First-principles data

Formula, Symmetry, Method, γ [mJ/(mol K²)]
IrZrSi, "Pnma, #62", PBEsol with the coupling to phonons, 6.74